VCrMnGe in F-43m, -1.2% uniaxial strain along [110]
functional: PET-OMat-S (machine-learned potential)
volume: 12.4 Å³ per atom

C18H10Te4 in P-1, no. 2, at 3 gigapascals
functional: HSE06+D3(BJ)
volume: 10.9 Å³ per atom

Pb2CdBr6 in P-31m
functional: HSE
remark: doubtful: it includes the strain energy of another functional's geometry
energy of formation: -1.04 eV per atom

Ta2Ir5RuAl4 in I4/mmm, no. 139
functional: HSE
calculated band gap: 0.00 eV

La9Fe2Sn3 in P-3m1, no. 164
functional: mBEEF
remark: doubtful: it includes the strain energy of another functional's geometry
energy of formation: -0.47 eV per atom

Ti2VSn in Cmcm, no. 63
functional: MACE-MPA-0 (machine-learned potential)
volume: 16.9 Å³ per atom

YTiH6 in Fm-3m, no. 225
functional: SCAN+rVV10
density of states within about 0.2 eV of the Fermi level: 0.604 states/eV per atom
spin polarisation near the Fermi level: 97.43 %
largest spin moment on one atom: 0.691 μB

Mg3MnO4 in Pmmm, no. 47
functional: GGA-PBEsol
volume: 9.7 Å³ per atom

Zn2HgN6F6 in C2/m, no. 12
functional: vdW-DF-C09
volume: 14.2 Å³ per atom

IrNiCu3Al5 in Cm
functional: r²SCAN
lattice constant a: 12.08 Å
lattice constant b: 4.038 Å
lattice constant c: 6.693 Å
density: 6.965 g/cm³
mean distance to the nearest neighbour: 2.455 Å
β of the conventional cell: 122.7 °

LaO2 in C2/m
functional: MS1
calculated band gap: 3.96 eV

Ni7AlGe2 in I4/mmm, no. 139, fixed Pt7AlGe2 cell
functional: r²SCAN
density of states within about 0.2 eV of the Fermi level: 0.819 states/eV per atom

CdZnTiSe4 in I-4, no. 82
functional: PET-OMat-S (machine-learned potential)
shear modulus (Hill average): 12.37 GPa
Young's modulus (Hill average): 31.78 GPa
elastic constant C11: 36.50 GPa
elastic constant C12: 17.59 GPa
elastic constant C13: 19.37 GPa
elastic constant C33: 36.04 GPa

CaYSe2 in R-3m, no. 166
functional: LAK
density of states within about 0.2 eV of the Fermi level: 0.386 states/eV per atom
mean Fermi velocity: 6.062 10⁵ m/s

ScGeBiTe4, two-dimensional crystal, in-plane εxx = εyy = +1.5%
functional: GLLB-SC
hole mass (harmonic mean over directions): 0.601 m_e

MoGaOF2 in P4/mmm, no. 123
functional: r²SCAN
remark: doubtful
largest spin moment on one atom: 1.001 μB